Simulation summary

When F on O's site in MgCoBO4 (space group Pnma) (site 8d at 0.15 0.54 0.28) is calculated with HSE06, the (+/0) charge transition level above the VBM is 2.60 eV and the (+/0) charge transition level below the CBM is 1.80 eV.
When the (100) surface of Heusler Rh2MnSn (space group Fm-3m) (ending in half a plane of MnSn over 2 Rh) is calculated with r²SCAN, the γ$_{surf}$ is 2.04 J/m^2.
We ran r²SCAN on the AgAlS$_2$O$_8$(110) surface (space group C2/m, no. 12) (outermost layer a half layer of O, subsurface S, a half layer of O and 2 O) and found that its γ$_{surf}$ is 0.71 J/m^2.
When the brookite titanium(IV) oxide(001) surface (outermost layer O, subsurface O and Ti, from the bulk band edges) is calculated with r²SCAN, the CBM depth below vacuum is 4.84 eV. As measured, TiO2 (phase not stated) has an electron affinity of 4.1 eV (from conduction band minimum versus vacuum).
When the V$_\text{Na}$ defect in sodium hydrogen phosphoramidate (space group P6$_3$, no. 173) is calculated with DD-RSH-CAM (remark: further charges may be stable), the (0/−) charge transition level above the VBM is 2.57 eV and the (0/−) charge transition level below the CBM is 7.42 eV.
When the (101) surface plane of barium iron oxide Ba$_3$Fe$_2$O$_6$ (space group I4/mmm, no. 139) (outermost layer FeO, subsurface O) is calculated with r2SCAN+U, the out-of-plane displacement of outer iron atoms (positive away from the slab centre) is -0.19 Å and the out-of-plane displacement of outer oxygen atoms (positive away from the slab centre) is 0.04 Å.
We ran r²SCAN on intermetallic FeAl$_6$ (space group Cmcm, no. 63) and found that its atomic volume is 14.7 Å3/atom.
When the Pm$_\text{Ca}$ defect in calcium yttrium oxide CaY$_2$O$_4$ (space group Cmcm, no. 63) (in the growth that favours it most) is calculated with r2SCAN with HSE06 band edges (remark: further charges may be stable), the energy of defect formation with the Fermi level at the gap centre is -2.37 eV.
When the (100) surface of Ca4BiPO (space group I4mm) (ending in Ca4BiPO over Ca4BiPO) is calculated with r²SCAN, the workfunction is 2.88 eV.
When the intermetallic Y$_5$Rh$_2$In$_4$(010) surface (space group Pbam, no. 55) (outermost layer a half layer of Y, subsurface In) is calculated with r²SCAN, the out-of-plane displacement of outer yttrium atoms (positive away from the slab centre) is -0.22 Å.
We ran r2SCAN with HSE06 band edges on the N$_\text{O}$ defect in monocalcium gallate (space group P2$_1$/c, no. 14) (site 4e at 0.14 0.74 0.07) and found that its zero-phonon line for hole capture in charge state -1 is 2.93 eV, its lattice relaxation energy for hole capture by the -1 charge state is 1.13 eV, its ⟨ħω⟩ (h⁺ capture, initial q = -1) is 52 meV, its lower bound on the Huang–Rhys factor S for hole capture in charge state -1 is 21.6, its classical energy barrier for hole capture by multiphonon emission at charge -1 is 0.72 eV and its PL peak position for radiative hole capture by the -1 charge state is 1.80 eV.
When the NbCuO$_3$F(001) surface (space group P$\bar{1}$, no. 2) (outermost layer O, subsurface O and Cu) is calculated with r²SCAN, the theoretical surface band gap is 0.75 eV.
When the neutral V$_\text{Rh}$ defect in lanthanum ruthenium rhodium silicide La$_2$RuRh$_3$Si$_4$ (space group P$\bar{4}$m2, no. 115) (site 1c at 0.5 0.5 0.5, Rh-rich) is calculated with r²SCAN, the unrelaxed defect formation energy is 2.95 eV and the total magnetic moment change ΔM is 0.0 Bohr magnetons.
We ran r²SCAN on the lithium dysprosium tetraphosphate(110) surface (space group C2/c, no. 15) (outermost layer a half layer of P$_2$O$_4$, subsurface O, from the bulk band edges) (remark: 4f levels left out) and found that its E$_{vac}$ − E$_{VBM}$ is 8.63 eV.
When the (0001) surface plane of strontium bismuth iridium oxide Sr$_2$BiIrO$_6$ (space group R$\bar{3}$, no. 148) (outermost layer a half layer of Bi, subsurface Sr, from the bulk band edges) is calculated with r²SCAN, the E$_{vac}$ − E$_{VBM}$ is 3.32 eV.
When the S$_\text{P}$ defect in IrSbP (space group P2$_1$/c, no. 14) is calculated with HSE06 (remark: further charges may be stable), the (+/−) charge transition level above the VBM is 0.93 eV and the (+/−) charge transition level below the CBM is 0.53 eV.
When a random substitutional alloy of Ba$_3$V$_{0.7}$Nb$_{1.3}$O$_8$ (space group R$\bar{3}$m, no. 166) is calculated with HSE06, the theoretical band-gap energy is 5.56 eV.
When the O$_\text{P}$ defect in ZnSr$_2$SbP (space group P2$_1$/m, no. 11) (in the growth that favours it most) is calculated with r2SCAN+rVV10 with HSE06 band edges, the energy of defect formation with the Fermi level at the gap centre is 1.41 eV.
When the sodium strontium orthoborate(001) surface (space group P2$_1$/c, no. 14) (outermost layer Na, subsurface O) is calculated with r²SCAN, the out-of-plane displacement of outer sodium atoms (positive away from the slab centre) is -0.12 Å.
We ran r2SCAN with HSE06 band edges on interstitial Be in HgBeSe2 (space group Pna21) and found that its no. of unpaired e⁻ (charge +2) is 0.00, its no. of unpaired e⁻ (charge +1) is 1 and its no. of unpaired e⁻ (charge 0) is 0.00.
When the (100) surface plane of gadolinium aluminum oxide Gd$_4$Al$_4$O$_{11}$ (space group Pm, no. 6) (outermost layer 2 O, subsurface O, Gd$_2$Al$_2$, O, 2 O, 2 O and O, from the bulk band edges) is calculated with r²SCAN, the E$_{vac}$ − E$_{VBM}$ is 3.46 eV.
We ran r2SCAN+rVV10 with HSE06 band edges on the V$_\text{O}$ defect in C$_7$H$_7$NO$_6$Sr (space group P$\bar{1}$, no. 2) (site 2i at 0.35 0.85 0.47, in equilibrium with the phases into which the crystal would decompose) and found that its defect formation energy ΔH$_D$,q (q = +2, E$_F$ = E$_V$) is -3.13 eV, its defect formation energy ΔH$_D$,q (q = +1, E$_F$ = E$_V$) is -0.34 eV and its defect formation energy ΔH$_D$,q (q = 0, E$_F$ = E$_V$) is 1.07 eV.
We ran HSE06 on the V$_\text{Hf}$–P$_\text{Si}$ pair in hafnium(IV) silicate (space group I4$_1$/amd, no. 141) (remark: P_Si–v_Hf can rearrange into a lower defect) and found that its defect magnetic moment μ in the q = -1 state is 0 Bohr magnetons and its defect magnetic moment μ in the q = -3 state is 0 Bohr magnetons.
When the O$_\text{i}$ defect in C2A (space group Fmmm, no. 69) is calculated with HSE06 (remark: further charges may be stable), the (0/2−) charge transition level above the VBM is 2.32 eV and the (0/2−) charge transition level below the CBM is 2.83 eV.